r²SCAN predicts that an O atom (bonded to 3 In and 1 Zn; 3.34 Å from the defect) at an O vacancy (charge +2; the missing O was bonded to 1 In, 1 Ga and 1 Zn; nearest metals Zn at 2.3 Å, In at 3.3 Å, Ga at 3.3 Å and In at 3.6 Å) in low-density a-InGaZnO4 model with ρ = 4.75 g·cm⁻³ (remark: such values missed their lab check; a learned potential made the glass) has a ¹⁷O quadrupole coupling C_Q (eQV_zz/h) of 2.79 MHz and an asymmetry ηQ of the quadrupole coupling tensor of 0.78.
r²SCAN gives an O atom (bonded to 2 In and 2 Ga; 2.73 Å from the defect) at interstitial H (charge +1; as a hydroxyl; nearest metals Ga at 2.4 Å, Zn at 2.6 Å, In at 2.6 Å, Ga at 2.7 Å and Zn at 2.9 Å) in amorphous In-Ga-Zn oxide (In:Ga:Zn = 1:3:2) (remark: such values missed their lab check; a learned potential made the glass) a ¹⁷O quadrupole coupling C_Q (eQV_zz/h) of 4.13 MHz and an asymmetry ηQ of the quadrupole coupling tensor of 0.47.